Calculated properties

Compound & Symmetry & Functional & Lowest ω_opt(Γ) (< 0 if imaginary) [cm-1] \\
\hline
Al1 In1 S3 & R32, no. 155 & MACE-MPA-0+D3(BJ) (machine-learned potential) & 82.86 \\